When Hf6PtSe2 (P-62m) is calculated with HISS, the computed band gap is 0.00 eV.
We ran r2SCAN+SOC on an Al dopant on a Si site (site 5 of 5) in C6Ge2Si5Sn3 (P1) (substituted fraction x = 1/10) and found that its density of states within about 0.4 eV of the Fermi level is 0.037 states/eV per atom.
When an AgAuBr4Cl2Cs2(100) slab (I4/mmm) (3.8 Å thick layer) is calculated with DFT-PBEsol, the electron affinity is 4.97 eV.
We ran DFT (r2SCAN) on Cr substituting for W in TaWV2C4 (P2/m) (1 in 4) (remark: doubtful) and found that its spin polarisation near the Fermi level is -3.09 %, its net spin moment of the cell is 1.123 μB and its largest spin moment on one atom is 2.208 μB.
When B4CoFe3 (Cm) is calculated with DFT-PBEsol, the density of states within about 0.4 eV of the Fermi level is 0.768 states/eV per atom, the spin polarisation near the Fermi level is -41.81 %, the shear modulus (Hill average) is 102.0 GPa, the Young's modulus (Hill average) is 272.2 GPa, the highest zone-centre vibration of the computed cell is 676.8 cm⁻¹ and the largest spin moment on one atom is 0.875 μB.
We ran DFT-PBEsol on Nb4AlSiC2 (P-6m2) and found that its elastic constant C33 is 303.5 GPa, its elastic constant C44 is 169.2 GPa, its Poisson's ratio (Hill average) is 0.260, its longitudinal speed of sound in a polycrystal is 7.223 km/s, its transverse speed of sound in a polycrystal is 4.114 km/s and its elastic Debye temperature is 565.1 K.
When CaCuO2 (Cmmm) is calculated with DFT (r2SCAN), the lattice constant a is 6.711 Å, the lattice constant b is 9.234 Å and the lattice constant c is 3.101 Å.
We ran hybrid DFT (HSE06) on CGe3Si4 (I-42m) and found that its computed smallest direct gap is 0.815 eV.
We ran DFT (LDA) on a Ge dopant on an Al site in AlInTe3 (R3m) (substituted fraction x = 1/7) (remark: doubtful: it includes the strain energy of another functional's geometry) and found that its substitution energy is 0.88 eV.
We ran HSE12s on an Au2Bi2Ge(001) slab (P-1) (9.0 Å thick layer) (remark: doubtful: it includes the strain energy of another functional's geometry) and found that its surface energy is 0.45 J/m2.
When Al5Mn (P6322) is calculated with hybrid DFT (HSE06) (remark: doubtful: it includes the strain energy of another functional's geometry), the formation energy is 0.21 eV/atom.
We ran hybrid DFT (HSE06) on a MgPbS2(100) slab (C2/m) (5.6 Å thick layer) and found that its computed band gap is 2.48 eV.